First-principles data

Task: estimate the RPBE result for orthorhombic WGeSi (Cmcm) (ε_biax = +2% in the (010) plane, all other strains zero) (remark: doubtful).
Answer: density of states within about 0.2 eV of the Fermi level 0.169 states/eV per atom

Task: estimate the DFT (PBE) result for cubic ordered Sn₀.₈₇₅Ge₀.₁₂₅ (P-43m) ((110)-plane biaxial strain: -0.75%).
Answer: density of states within about 0.2 eV of the Fermi level 0.089 states/eV per atom, energy relative to the unstrained cell 0.849 meV/atom and mean in-plane stress, positive in tension -0.554 GPa

Task: estimate the WC result for orthorhombic ordered Zr₀.₅Ti₀.₅MoSi₂ (Pmm2).
Answer: density of states within about 0.2 eV of the Fermi level 0.559 states/eV per atom

Task: estimate the revPBE result for IrPdGe2 (P21).
Answer: density of states within about 0.2 eV of the Fermi level 0.563 states/eV per atom